First-principles data

When MnReS4 [P-1, No. 2] (-2.25% [001] uniaxial strain, lateral dimensions fixed) is calculated with PBE+D3(BJ) (remark: doubtful), the m_h* (harmonic average over directions) is 1.387 m_0.
When Sr2HfPbO6 [Fm-3m, No. 225] is calculated with r2SCAN meta-GGA, the crystallographic density D_x is 7.530 g/cm^3, the average nearest-neighbour interatomic distance is 2.235 Å, the lattice constant a is 8.337 Å and the average nearest-neighbor distance at the 6-coordinate Pb site is 2.121 Å.
When B2 BaS is calculated with r2SCAN meta-GGA, the energy relative to the rock-salt phase is 189.7 meV per atom.
When ordered Zr0.5Ti0.5Cu [Amm2, No. 38] (under biaxial strain of -0.8% in the (100) plane) is calculated with EAM (force field) (remark: doubtful: it relaxed to a cell whose proportions differ from the given one's by over 8%), the atomic volume is 15 Å3/atom.
We ran HSE06@PBE on ZrSiC2 [R3m, No. 160] and found that its calculated minimum direct energy gap is 1.813 eV.
When cubic RbPbI3 is calculated with DFT (PBE) (remark: without LO-TO splitting), the maximum zone-center phonon frequency (no LO-TO splitting) is 63 cm^-1.
When ZrTi4Nb3N8 [R3m, No. 160] (uniaxially strained by +3% along [0001]) is calculated with PET-OMAD-S (machine-learned potential), the strain energy is 7.604 meV per atom and the uniaxial tensile stress (negative in compression) is 7.964 GPa.
We ran DFT-LDA on InGaC3N6 [R3c, No. 161] and found that its calculated bandgap is 1.9 eV.